Computed values

Q: What does DFT (r2SCAN) give for rhombohedral ScSbO₃ (space group R3m, #160)?
A: The calculated band gap E_g is 3.89 eV.

Q: What does HSE12 give for Ra2SrS3 (space group Immm)?
A: The calculated band gap E_g is 3.52 eV.